Calculated properties

According to DFT-PBEsol, P at the Σ13 (320)[001] symmetric tilt grain boundary in fcc Cu (one solute atom per 0.69 nm²) (remark: the same calculation in r2SCAN missed its lab check) has a segregation energy at the preferred site with respect to the substitutional position in bulk Cu (negative = exothermic) of -0.77 eV.